Simulation summary

formula	space group	system	functional	remark	nearest-neighbor N-Ti distance (charge state 0) [Å]	displacement of N from the lattice site in charge state 0 [Å]
tetragonal BaTiO3	P4mm	N on O's site, on the 2c site with 2 Ti neighbours at a mean 1.99 Å	r2SCAN	the perfect host is probably unstable at 0 K	2.02	0.01